a free-standing (001) film of 6 cation layers cut from monoclinic (P21/c) ZrO2, 2×1 cell, bare, doped with 1 Ge for Zr per 54 Å² cell, dopants in the outermost cation layer
functional: r2SCAN on r2SCAN+rVV10 geometries
remark: not checked against measurements
dopant solution energy (source: rutile GeO2, sink: monoclinic ZrO2): -0.538 eV per Ge
change in vacuum-level discontinuity on dopant incorporation (surface near the dopants minus remote surface): -0.22 eV